DFT results

| Crystal | Case | Functional | Remark | Average reaction energy from zero to this coverage [eV] | Coverage-averaged reaction energy, 8.6 nm⁻² → this coverage [eV] |
|---|---|---|---|---|---|
| Cl-covered AlN(10-10) at a coverage of 13.0 Cl atoms/nm², starting from the clean surface | reaction 1/2 Cl2(g) → Cl(surface), surface unit cell of 0.93 nm² | RPBE//r²SCAN+rVV10 | not checked against measurements; a rebuilt layer, which a real surface needn't reach | -0.96 | 0.03 |